a substitutional H on an O site in amorphous gallium tin oxide (Ga/Sn = 1/1) was studied in DD-PBE0 (remark: a learned potential made the glass; not checked against measurements), where its std. dev. over sites of the lowest single-hop barrier, H from metal to hydroxyl, charge +1 equals 0.22 eV.

a-In-Sb-O (In:Sb = 5:1) containing an H_i defect was studied in DD-PBE0 (remark: a learned potential made the glass; not checked against measurements; in r2SCAN it would probably ionise first at some sites), where its site-to-site standard deviation of the lowest H hopping barrier, metal-to-metal hops, q = -1 equals 0.13 eV.

Within DD-PBE0, interstitial H in amorphous Al-Sn-Zn oxide (Al:Sn:Zn = 1:2:4) (remark: a learned potential made the glass; not checked against measurements; in r2SCAN it would probably ionise first at some sites) is found to have a site-to-site standard deviation of the lowest H hopping barrier, metal-to-metal hops, q = -1 of 0.45 eV.

Within HSE06, V_O in amorphous In-Al-O (In:Al = 2:1 at. ratio) (remark: a learned potential made the glass; not checked against measurements) is found to have a σ over sites of the lowest single-hop barrier for vacancy migration, charge +2 of 0.30 eV.

Within HISS, a-In-Ga-O (In:Ga = 2:1) containing an F_i defect (remark: a learned potential made the glass; not checked against measurements; a lower hop is often missed; one hop doesn't show how mobile it is) is found to have a spread (standard deviation) across sites of the lowest one-hop diffusion barrier of F, charge -1 of 0.61 eV.

Within HSE06 (relaxed in HSE06), interstitial H in amorphous In-Hf oxide (In:Hf = 5:1) (remark: a learned potential made the glass; not checked against measurements; in r2SCAN it would probably ionise first at some sites) is found to have a site-to-site standard deviation of the lowest H hopping barrier, metal-to-metal hops, q = -1 of 0.35 eV.

a-InGaZnO₄:Cl_i was studied in HSE06 (relaxed in HSE06) (remark: a learned potential made the glass; not checked against measurements; a lower hop is often missed; one hop doesn't show how mobile it is), where its spread (standard deviation) across sites of the lowest one-hop diffusion barrier of Cl, charge -1 equals 0.67 eV.

Within r2SCAN, interstitial F in amorphous In-Ga-Zn oxide (In:Ga:Zn = 2:3:1) (remark: a learned potential made the glass; not checked against measurements; a lower hop is often missed; one hop doesn't show how mobile it is) is found to have a spread (standard deviation) across sites of the lowest one-hop diffusion barrier of F, charge -1 of 0.39 eV.

Within HISS, a-Sn-Zn-O (Sn:Zn = 1:1) containing an H_i defect (remark: a learned potential made the glass; not checked against measurements) is found to have a SD over sites of the lowest one-hop proton transfer barrier to another O, charge state +1 of 0.27 eV.

Within r2SCAN, a-In-Mg-O (In:Mg = 5:1) containing an H_i defect (remark: a learned potential made the glass; not checked against measurements) is found to have a SD over sites of the lowest one-hop proton transfer barrier to another O, charge state +1 of 0.17 eV.

Within HSE06, O_i in a-In-Ga-Zn-O (In:Ga:Zn = 1:1:2) (remark: a learned potential made the glass; not checked against measurements; it may sooner change its charge at some sites; a lower hop is often missed) is found to have a standard deviation over sites of the lowest single-hop barrier (charge -2, the spare oxide ion moves on) of 0.39 eV.